Calculations on in-plane Se_S + V_S pair in a suspended 2H-WS<sub>2</sub> monolayer with rev-vdW-DF2 yield a most stable charge with Fermi level in mid gap of 0.00 e.

With HSE, we obtain for platinum interstitial embedded in the layer of an unsupported 2H-MoTe<sub>2</sub> monolayer a most stable charge with Fermi level in mid gap of 0.00 e, a highest stable charge of 1 e and a lowest stable charge of -1 e.

With dielectric-dependent range-separated hybrid r2SCAN, we obtain for the Cl adatom adsorbed above the outer S atomic plane of free-standing monolayer Janus 2H-MoSSe a most stable charge with Fermi level in mid gap of 0.00 e, a highest stable charge of 1 e and a lowest stable charge of -1 e.

With HSE, we obtain for an adsorbed titanium atom on freestanding single-layer WSe<sub>2</sub> (2H phase) under a biaxial tensile strain of 2% (remark: a charge is only barely stable) a most stable charge with Fermi level in mid gap of 0.00 e, a highest stable charge of 2 e and a lowest stable charge of 0.00 e.